Calculated properties

formula, system, method, remark, "energy change on filling the oxygen vacancy from ½N₂ (charge 0 before and -1 after, Fermi level at the conduction band edge, negative if favourable) [eV]", "energy change on filling the oxygen vacancy from ½N₂ (charge +2 before and -1 after, Fermi level at the conduction band edge, negative if favourable) [eV]"
nitrogen substituting for oxygen in amorphous InGaZnO₄, "O site, original bond lengths 1.82 Å (Ga), 2.01 Å (Zn), 2.11 Å (In)", HISS, "a learned potential made the glass; not checked against measurements, and a related check on crystals missed; one site in one model", -0.52, -1.49